Simulation summary

Within r2SCAN+rVV10, half-Heusler ScRhTe is found to have an average electron effective mass of 0.45 m₀.
Within r2SCAN+rVV10, Pb$_3$SnSe$_3$I$_2$ (space group R3m, #160) is found to have an average electron effective mass of 0.36 m₀.
tetragonal copper cadmium germanium selenide was studied in r2SCAN, where its average electron effective mass equals 0.06 m₀.
Within r2SCAN, InAlTeO6 (space group P312) is found to have an average electron effective mass of 0.30 m₀.